## phosphorus at the Σ11 [1-10](332) symmetrical tilt grain boundary in body-centered cubic molybdenum, 1.07 solute atoms per nm²
r2SCAN results
remark: this method missed its lab check
min. E_seg, E(most stable segregation site) − E(most stable site in bulk Mo): -1.43 eV

## gas-phase dissociative ionization e⁻ + Te(NH2)(NEtMe) → Te(NH2)⁺ + NEtMe + 2 e⁻
B2GP-PLYP-D3(BJ)//ωB97X-D3(BJ) results
remark: not checked against measurements; a ground state's spin is unsure
reaction threshold energy from thermochemistry at 0 K: 9.93 eV